DFT results

r²SCANh predicts that MgTiO2 [Cm, no. 8] has a cell volume per atom of 9.5 A^3/atom.
DFT (PBE) gives Sc4Rh7Ge6 [Im-3m, no. 229] a theoretical density of 8.12 g/cm3, an energy relative to competing phases of -64 meV per atom, a cohesive energy of the solid of 5.57 eV per atom and a D(EF) of 0.49 per eV per atom. Measurements on it find a density of 8.269 g/cm³ (U4Re7Si6 type, 293 K).
DFT (PBE) predicts that K4TiSe4 [P-421c] has a calculated smallest direct gap of 2.07 eV.
r²SCAN+rVV10 gives MnSbSe2I [C2/m, no. 12] a theoretical density of 5.67 g/cm3, an energy relative to competing phases of -2 meV per atom and a cohesive energy of the solid of 3.22 eV per atom.